amorphous Ga-Zn oxide (Ga:Zn = 1:1), metal atom (of those within 4 Å) whose 1s level changes most at an O vacancy (charge +2); LAK ΔSCF on r²SCAN geometries (remark: not checked against measurements; a learned potential made the glass; most sites include a lasting rearrangement of the glass); scatter (1σ) of the core-level Zn 2p binding-energy shift (over 27 sites where that is Zn) 0.46 eV
amorphous InZnO_x (In/Zn = 1/3), nearest metal to an H on metal at an O vacancy holding one H (charge +1); LAK ΔSCF on r²SCAN geometries (remark: not checked against measurements; a learned potential made the glass; some sites aren't minima in HSE06; some sites include a lasting rearrangement of the glass); scatter (1σ) of the core-level Zn 2p binding-energy shift (over 20 sites where that is Zn) 0.25 eV
amorphous GaZnO_x (Ga/Zn = 5/1), nearest metal to an H on metal at an O vacancy holding one H (charge -1; with two electrons trapped on metals); HSE06 ΔSCF on r²SCAN geometries (remark: not checked against measurements; a learned potential made the glass); scatter (1σ) of the core-level Zn 2p binding-energy shift (over 4 sites where that is Zn) 0.20 eV